Computed values

Calculations on La4IrTe2Se (P2/m) with r²SCAN+rVV10 yield a stiffness matrix element C11 of 89.4 GPa, a stiffness matrix element C12 of 44.4 GPa, a stiffness matrix element C13 of 43.6 GPa, a stiffness matrix element C22 of 107 GPa, a stiffness matrix element C23 of 50.0 GPa and a stiffness matrix element C33 of 95.4 GPa.